Calculated properties

| compound | space group | theory | theoretical band gap [eV] |
|---|---|---|---|
| Ga7AlS8 | P3m1 | HSE06+D3 | 2.30 |